DFT results

PtGe [P63/mmc]; HSE06 (remark: doubtful); mean Fermi velocity ⟨vF⟩ 11.19 10⁵ m/s
tetragonal SiPd₂ [I4/mmm, No. 139], +3.38% shear, axes [100] and [001]; SCAN+rVV10 (remark: doubtful); mean Fermi velocity ⟨vF⟩ 8.373 10⁵ m/s
AlB2-type BaGa₂; PBEsol (remark: doubtful); mean Fermi velocity ⟨vF⟩ 2.971 10⁵ m/s
tetragonal Ni₂AuZn [I4/mmm, No. 139], -0.75% biaxial strain parallel to (001); TPSS; mean Fermi velocity ⟨vF⟩ 3.049 10⁵ m/s
rhombohedral silver indium selenide [R-3m, No. 166], [11-20] axis strained uniaxially by +1%; r2SCAN; mean Fermi velocity ⟨vF⟩ 3.494 10⁵ m/s; strain-induced change in total energy 0.507 meV atom⁻¹; uniaxial stress (+ tensile, − compressive) 0.767 GPa
monoclinic AuPTe [Cm, No. 8], [010] axis strained uniaxially by -2.4%; PBEsol (remark: doubtful); mean Fermi velocity ⟨vF⟩ 6.927 10⁵ m/s
hexagonal niobium monosulfide [P6₃/mmc, No. 194], initially wurtzite; r2SCAN; mean Fermi velocity ⟨vF⟩ 3.741 10⁵ m/s; E − E(NiAs-type) 470.9 meV atom⁻¹
RuPtNiAl [F-43m]; HSEsol; mean Fermi velocity ⟨vF⟩ 2.174 10⁵ m/s
rhombohedral WPt₃ [R-3m, No. 166]; r2SCAN+rVV10 (remark: doubtful); mean Fermi velocity ⟨vF⟩ 5.602 10⁵ m/s
V2C [P-3m1]; TPSS (remark: doubtful); mean Fermi velocity ⟨vF⟩ 2.143 10⁵ m/s
CsCl-type scandium arsenide [Pm-3m, No. 221]; r2SCAN (remark: doubtful); mean Fermi velocity ⟨vF⟩ 3.116 10⁵ m/s
tetragonal Mo₂NiCo [P4/mmm, No. 123], in the Mo₂RhCo lattice; r2SCAN (remark: doubtful); mean Fermi velocity ⟨vF⟩ 3.941 10⁵ m/s
tetragonal TiNi₂Pt [P4/mmm, No. 123], -3% biaxial strain parallel to (001); rSCAN; mean Fermi velocity ⟨vF⟩ 3.272 10⁵ m/s
anti-CdI2-type tantalum hemicarbide, +3% biaxial strain parallel to (11-20); HSE06 (remark: doubtful); mean Fermi velocity ⟨vF⟩ 3.979 10⁵ m/s
cubic PtCu₃ [Pm-3m, No. 221], +1% biaxial strain parallel to (110); HSE06 (remark: doubtful); mean Fermi velocity ⟨vF⟩ 8.433 10⁵ m/s
L12-ordered AgCu₃; r2SCAN (remark: doubtful); mean Fermi velocity ⟨vF⟩ 8.991 10⁵ m/s